Simulation summary

Crystal; System; Theory; Quadrupole coupling eQVzz/h of ²⁷Al [MHz]; Field-gradient asymmetry η; Net spin on the atom (in its Voronoi cell) [electrons]; Net s spin on the atom (in its PAW sphere) [electrons]; Net p spin on the atom (in its PAW sphere) [electrons]; Net d spin on the atom (in its PAW sphere) [electrons]
w-aluminum nitride; scandium replacing aluminum next to titanium replacing aluminum, charge -1, spin 1, about Cs symmetry, nucleus: Al with 4 N at 1.81 to 1.91 Å, 3.18 Å from the atom with the most spin, mean of 2 alike; DFT-HSE06; -4.01; 0.55; 0.009; 0.002; 0.003; 0.001